Si vacancy on the Si-terminated (100) surface of MnP-type PdSi, unreconstructed / r²SCAN + transition-state theory with r²SCAN vibrations (remark: this method missed its lab check on pure metals' adatoms; another, rearranged cut of this plane is lower; this ideal face wouldn't be stable in equilibrium) / log10 of the defect diffusivity along [010] in cm²/s at 300 °C: -8.2